DFT results

With r2SCAN meta-GGA, we obtain for BaHgIn in Imm2 a hyperbolic bandwidth of 0.00 eV, a C*$_{ab}$ of 5, a perceptual lightness L* of 78, a colour coordinate a* of 2, a b* color value (+ yellow, − blue) of 5 and a lowest principal plasma energy of 2.27 eV.

Calculations on trigonal GST225 with r²SCAN+D4 yield a hyperbolic bandwidth of 0.00 eV, a C*$_{ab}$ of 1, a perceptual lightness L* of 87, a colour coordinate a* of -1, a b* color value (+ yellow, − blue) of -1 and a quasi-static Q$_{LSPR}$ (−ε$_1$/ε$_2$) at 633 nm of 0.00.